Simulation summary

crystal  space group  method  density [g/cm³]  energy above competing phases [meV/atom]  cohesive energy [eV/atom]  states at Fermi level [per eV per atom]
trigonal Sn₂As  No. 164  r2SCAN+rVV10  6.80  75  3.32  0.46